Computed values

| crystal | symmetry | case | method | result |
|---|---|---|---|---|
| monoclinic barium calcium molybdenum oxide Ba2CaMoO6 (010) | C2/m, monoclinic | 8.8 Å slab | PBEsol | electron affinity 3.28 eV |
| trigonal strontium copper tin antimonide SrCu2SnSb2 | P-3m1, trigonal | neutral Sb vacancy, 24-site supercell | HSE06 | DOS near EF (about ±0.4 eV) 0.300 states/eV per atom |
| orthorhombic barium strontium nickel hydride BaSrNiH4 | Cmcm, orthorhombic | - | HSE06 | cell volume per atom 15.8 Å^3/atom |
| face-centered cubic platinum (110) | - | 9.7 Å slab | TM | DOS near EF (about ±0.2 eV) 1.806 states/eV per atom |